With DFT-PBEsol, we obtain for a neutral V_{Sn} center (next to 5 S and 1 Se) in a sheet of TiSn3S7Se (periodic cell with 36 atoms) a calculated HOMO-LUMO energy gap ΔEHL of 0.327 eV.
Calculations on a neutral Sb_{Al} center in AlSb (aluminum antimonide) (I-4m2) (54-atom supercell at +1.6% (001) epitaxial strain) with DFT-PBE yield a calculated HOMO-LUMO energy gap ΔEHL of 0.095 eV.
Calculations on a neutral Se-on-Ge antisite (site 2 of 2) in Ge2Sb4SeTe7 (P1) (28-atom cell) with DFT (LDA) yield a calculated HOMO-LUMO energy gap ΔEHL of 0.145 eV.
Calculations on a neutral Hf vacancy (next to 4 S, 1 Se and 4 Si) in Hf3ZrSi4Se2S2 (Cm) (48-atom cell) with DFT-PBEsol yield a calculated HOMO-LUMO energy gap ΔEHL of 0.000 eV.
With DFT-PBEsol, we obtain for a neutral V_{O} center (next to 3 Pd) in Mg2Pd3O8 (P63mc) (periodic cell with 26 atoms) a calculated HOMO-LUMO energy gap ΔEHL of 0.000 eV.
With PBE+D3(BJ), we obtain for a neutral Zr interstitial in HfZrSe4 (P-3m1) (24-atom cell) a calculated HOMO-LUMO energy gap ΔEHL of 0.000 eV.
Calculations on a Cl_{N} center in Al6C3N2 (R-3m) (1 out of 6) with DFT-HSE06 yield a calculated HOMO-LUMO energy gap ΔEHL of 0.000 eV.
Calculations on Bi substituting for Ge in GeSiO4 (Cmmm) (1 in 4) with HSEsol yield a calculated HOMO-LUMO energy gap ΔEHL of 0.000 eV.
Calculations on an Al_{Pb} center (next to 3 Se and 3 Te) in Pb4SSeTe2 (R3m) (25% Al substitution) with DFT-PBE yield a calculated HOMO-LUMO energy gap ΔEHL of 0.000 eV.
Calculations on a N_{O} center (3-fold site) in SrAg4PbO4 (C2) (1 out of 12) with HSE06@PBE yield a calculated HOMO-LUMO energy gap ΔEHL of 1.344 eV, a total magnetization of the cell of 1 μB and a highest spin moment of any atom of 0.206 μB.
Calculations on a neutral P_{Al} center in 2H-aluminium phosphide (periodic cell with 36 atoms) with r2SCAN0 yield a calculated HOMO-LUMO energy gap ΔEHL of 1.828 eV.
With SCAN, we obtain for an As_{Si} center in HfZr3Si4S4 (I4mm) (25% As substitution) a calculated HOMO-LUMO energy gap ΔEHL of 0.000 eV.
Calculations on a Zn_{In} center in InBr (indium(I) bromide) (Cmcm) (1 out of 12) with DFT-PBEsol yield a calculated HOMO-LUMO energy gap ΔEHL of 0.000 eV.
With DFT-PBEsol, we obtain for a C_{P} center in In3PAs2 (P3m1) (1 out of 4) a calculated HOMO-LUMO energy gap ΔEHL of 0.000 eV.
Calculations on In substituting for Sn in SrSnS3 (Pnma) (12.5% In) with AM05 yield a calculated HOMO-LUMO energy gap ΔEHL of 0.000 eV.
Calculations on a neutral H interstitial in In2AlSb2As (P3m1) (24-atom cell) with PBEsol+D3(BJ) yield a calculated HOMO-LUMO energy gap ΔEHL of 0.000 eV.
With DFT-PBEsol, we obtain for an I_{Se} center (next to 6 Sb) in GeSb2Se4 (R3m) (25% I substitution) a calculated HOMO-LUMO energy gap ΔEHL of 0.000 eV.
With DFT-PBE, we obtain for Si substituting for Al (site 2 of 2) in In2AlN3 (P3m1) (1 in 6) a calculated HOMO-LUMO energy gap ΔEHL of 0.000 eV.
With mBJ, we obtain for a Ga_{Si} center in SrSi2 (strontium disilicide) (P4132) (1 out of 16) a calculated HOMO-LUMO energy gap ΔEHL of 0.000 eV.
Calculations on a neutral As_{i} center in Ta2Nb4AsP5 (Cm) (periodic cell with 36 atoms) with LAK yield a calculated HOMO-LUMO energy gap ΔEHL of 0.000 eV.
Calculations on a neutral V_{Te} center (site 1 of 3) in Mo2STe3 (P3m1) (periodic cell with 24 atoms) with r2SCAN+rVV10 yield a calculated HOMO-LUMO energy gap ΔEHL of 0.175 eV.
With DFT-PBE, we obtain for a neutral As_{Nb} center (next to 2 As and 4 P) in TaNbAsP (Cm) (periodic cell with 36 atoms) (remark: doubtful: the moment doesn't fit the electron count, so bands are partly filled on this k-mesh) a calculated HOMO-LUMO energy gap ΔEHL of 0.000 eV.
Calculations on a neutral V_{Te} center in WMoS2Te2 (P-6m2) (periodic cell with 24 atoms) with r2SCAN+D3(BJ) yield a calculated HOMO-LUMO energy gap ΔEHL of 0.000 eV.
Calculations on a neutral V_{B} center in Li3BN2 (lithium nitridoborate) (I41/amd) (periodic cell with 24 atoms) with PBE0 yield a calculated HOMO-LUMO energy gap ΔEHL of 2.525 eV, a total magnetization of the cell of 1 μB and a highest spin moment of any atom of 0.339 μB.
With vdW-DF2, we obtain for an As_{N} center (site 1 of 6) in In5AlN6 (P3m1) (1 out of 18) a calculated HOMO-LUMO energy gap ΔEHL of 0.000 eV.
With DFT (LDA), we obtain for a Sb_{Te} center (site 2 of 4) in PbSn4SeTe4 (Fmm2) (1 out of 12) a calculated HOMO-LUMO energy gap ΔEHL of 0.000 eV.
With DFT-PBE, we obtain for tetragonal silver(I,III) oxide a calculated HOMO-LUMO energy gap ΔEHL of 0.183 eV.
Calculations on a neutral P vacancy (next to 1 Al and 3 Ga) in GaAlNP (P3m1) (under -1% of biaxial strain in the (0001) plane (on the ordered crystal's own axes), 32-atom cell) with DFT-PBE yield a calculated HOMO-LUMO energy gap ΔEHL of 0.000 eV.
With r2SCAN+rVV10, we obtain for a neutral V_{Te} center in SnGeSTe (R3m) (periodic cell with 28 atoms) a calculated HOMO-LUMO energy gap ΔEHL of 0.000 eV.
With DFT-PBEsol, we obtain for Si6BiGe5 (P1) (two solute atoms near each other) a calculated HOMO-LUMO energy gap ΔEHL of 0.000 eV.
With vdW-DF, we obtain for a neutral V_{Mo} center (next to 3 S and 3 Te) in Mo2S3Te (P3m1) (periodic cell with 24 atoms) (remark: doubtful: the moment doesn't fit the electron count, so bands are partly filled on this k-mesh) a calculated HOMO-LUMO energy gap ΔEHL of 0.000 eV.
With DFT-HSE06, we obtain for a Ni_{Li} center (4-fold site) in Li4NI (R-3m) (6.25% Ni substitution) a calculated HOMO-LUMO energy gap ΔEHL of 1.493 eV, a total magnetization of the cell of 1 μB and a highest spin moment of any atom of 0.873 μB.